DFT results

When alpha-iron tetraphosphide [P21/c, No. 14] is calculated with r2SCAN+SOC (remark: The undoped crystal's own electrons and holes change the coefficient by 10 μV/K or more up to 10¹⁸ per cm³ at 900 K, and the second set's often at heavier doping and lower temperature too. Those values hang on the gap, and on giving electrons and holes the same relaxation time. r2SCAN usually makes a gap too narrow), the undoped carriers of each sign (600 K) is 2.1e+15 per cm³ and the undoped carriers of each sign (900 K) is 2.9e+17 per cm³. When NaCl-type terbium monoarsenide is calculated with r2SCAN+SOC (remark: The undoped crystal's own electrons and holes change the coefficient by 10 μV/K or more up to 10²⁰ per cm³ at 300 K, up to 10²¹ at 600 K and up to 10²¹ at 900 K, and the second set's often at heavier doping and lower temperature too. Those values, of which some even have their sign reversed, hang on the overlap, and on giving electrons and holes the same relaxation time. r2SCAN can close a real gap. In the DFT code and without spin-orbit coupling, HSE06 gives these bands no gap), the undoped carriers of each sign (300 K) is 3.2e+20 per cm³, the undoped carriers of each sign (600 K) is 3.3e+20 per cm³ and the undoped carriers of each sign (900 K) is 3.6e+20 per cm³. We ran r2SCAN+SOC on AlB2-type ZrB2 [P6/mmm] (remark: The undoped crystal's own electrons and holes change the coefficient by 10 μV/K or more up to 10²¹ per cm³ at 300 K, up to 10²¹ at 600 K and up to 10²¹ at 900 K, and the second set's often at heavier doping and lower temperature too. Those values, of which some even have their sign reversed, hang on the overlap, and on giving electrons and holes the same relaxation time. r2SCAN can close a real gap. HSE06 gives these bands no gap) and found that its undoped carriers of each sign (300 K) is 1.3e+21 per cm³, its undoped carriers of each sign (600 K) is 1.3e+21 per cm³ and its undoped carriers of each sign (900 K) is 1.4e+21 per cm³. When InI (indium monoiodide) [Cmcm, No. 63] is calculated with HSE06+SOC, the undoped carriers of each sign (900 K) is 6.7e+15 per cm³. When Sr5P3F [P63/mcm, No. 193] is calculated with HSE06+SOC, the undoped carriers of each sign (900 K) is 6.1e+15 per cm³. When Bi2CuScS5 [Cmc21, No. 36] is calculated with r2SCAN+SOC (remark: The undoped crystal's own electrons and holes change the coefficient by 10 μV/K or more up to 10¹⁸ per cm³ at 600 K and up to 10¹⁹ at 900 K, and the second set's often at heavier doping and lower temperature too. Those values, of which some even have their sign reversed, hang on the gap, and on giving electrons and holes the same relaxation time. r2SCAN usually makes a gap too narrow. HSE06 gives these bands a gap of 1.32 eV), the undoped carriers of each sign (600 K) is 9.1e+16 per cm³ and the undoped carriers of each sign (900 K) is 2.3e+18 per cm³. When CuAu-I ordered InGaAs2 [P-4m2] is calculated with HSE06+SOC, the undoped carriers of each sign (300 K) is 9e+12 per cm³, the undoped carriers of each sign (600 K) is 1.2e+16 per cm³ and the undoped carriers of each sign (900 K) is 1.9e+17 per cm³. When WO3 (tungstic oxide) [P-421m, No. 113] is calculated with r2SCAN+SOC, the undoped carriers of each sign (900 K) is 1.6e+16 per cm³. When NaSi (sodium monosilicide) [C2/c, No. 15] is calculated with r2SCAN+SOC, the undoped carriers of each sign (900 K) is 2.4e+16 per cm³. When LiNbO3-type PbZnO3 is calculated with r2SCAN+SOC (remark: The undoped crystal's own electrons and holes change the coefficient by 10 μV/K or more up to 10¹⁹ per cm³ at 300 K, up to 10²⁰ at 600 K and up to 10²¹ at 900 K, and the second set's often at heavier doping and lower temperature too. Those values, of which some even have their sign reversed, hang on the gap, and on giving electrons and holes the same relaxation time. r2SCAN usually makes a gap too narrow. HSE06 gives these bands a gap of 1.19 eV), the undoped carriers of each sign (300 K) is 2.9e+17 per cm³, the undoped carriers of each sign (600 K) is 7.5e+18 per cm³ and the undoped carriers of each sign (900 K) is 2.7e+19 per cm³. We ran HSE06+SOC on CuGa3As2Te2 [P-4m2, No. 115] and found that its undoped carriers of each sign (600 K) is 5.2e+15 per cm³ and its undoped carriers of each sign (900 K) is 1.8e+17 per cm³. When ordered BeSn0.5Si0.5P2 [I-4, No. 82] is calculated with HSE06+SOC, the undoped carriers of each sign (900 K) is 2.3e+15 per cm³. When Sr2C3 [Fdd2, No. 43] is calculated with HSE06+SOC, the undoped carriers of each sign (900 K) is 8.9e+15 per cm³. We ran r2SCAN+SOC on Cu3VO4 (copper(I) orthovanadate) [I-42m, No. 121] (remark: The undoped crystal's own electrons and holes change the coefficient by 10 μV/K or more up to 10²⁰ per cm³ at 600 K and up to 10²⁰ at 900 K, and the second set's often at heavier doping and lower temperature too. Those values, of which some even have their sign reversed, hang on the gap, and on giving electrons and holes the same relaxation time. r2SCAN usually makes a gap too narrow. HSE06 gives these bands a gap of 1.79 eV) and found that its undoped carriers of each sign (300 K) is 2e+16 per cm³, its undoped carriers of each sign (600 K) is 3.8e+18 per cm³ and its undoped carriers of each sign (900 K) is 2.9e+19 per cm³. When ordered Cd0.5Zn0.5Se0.5S0.5 [P3m1, No. 156] is calculated with HSE06+SOC, the undoped carriers of each sign (900 K) is 1.8e+15 per cm³. We ran r2SCAN+SOC on paraelectric antimony sulfide iodide [Pnma, No. 62] and found that its undoped carriers of each sign (900 K) is 9.5e+15 per cm³.